compound	space group	case	functional	result	experimental value
ZrMn6P4	P-6m2	-	PBE	V/N 12 Å3/atom	-
CsFe$_{2}$TeSe$_{2}$	No. 63	-	r2SCAN+rVV10	total magnetic moment per atom 0.0 μB/atom	-
K4PbO4	P-1	-	r2SCAN	formation enthalpy -1.4 eV atom⁻¹	-
NaLiGeF$_{6}$	No. 163	-	r2SCANh	calculated E$_{g}$^dir 8.74 eV; density ρ 3.41 g/cm³; formation energy with respect to competing phases -2 meV per atom	-
HgGa2Se4	I-42m	-	HSEsol	calculated E$_{g}$^dir 1.60 eV; density ρ 6.24 g/cm³; formation energy with respect to competing phases 13 meV per atom	HgGa2Se4 (defect chalcopyrite, I-4): density = 6.18 g/cm³; HgGa2Se4 (thiogallate, I-4): smallest direct gap = 1.95 eV (300 K, optical)
BaSrCuHgO$_{4}$	No. 99	double counting: following, kelvin: 600	PBEsol+DMFT at 600 K	relative DMFT spectral weight of the magnetic ions at the poorer gap edge (taken as 0 for no gap or a gap set by a wide band) 0.0 %	-
KNbO$_{2}$	No. 8	-	r2SCAN+rVV10	total magnetic moment per atom 0.0 μB/atom	-
Cs3GaPb4	Cmc21	-	r2SCAN	ε$_{∞}$ (r2SCAN) 7.04	-
Ca$_{12}$Ni$_{2}$Sb$_{3}$	No. 139	-	r2SCAN	total magnetic moment per atom 0.0 μB/atom	-
Ag$_{5}$Zn$_{2}$Fe$_{3}$O$_{10}$	No. 12	-	r2SCAN	formation enthalpy -1.0 eV atom⁻¹	-
CsNiTaSe3	Cmcm	no spin	r2SCAN	shear modulus 26 GPa; modulus of elasticity 65 GPa	-
Ba2CoNbO6	Fm-3m	-	PBEsol, quasi-harmonic to first order	orientationally averaged linear TEC α at room temperature (GGA-PBEsol) 9.2 ppm/°C; mean linear CTE (300–1000 K, PBEsol) 10.7 ppm/°C; GGA-PBEsol mean Grüneisen coefficient at room temperature 1.76	-
V$_{3}$B$_{2}$O$_{8}$	No. 12	-	PBE	V/N 9 Å3/atom	-
Pb2AlSbO6	Fm-3m	-	r2SCANh	total magnetic moment per atom 0.0 μB/atom	-
Na2CdGeO4	I-42m	-	r2SCANh	calculated E$_{g}$^dir 3.65 eV; density ρ 4.30 g/cm³; formation energy with respect to competing phases 34 meV per atom	-
Ba2Fe3NiAs4	P-1	-	r2SCAN	V/N 21 Å3/atom	-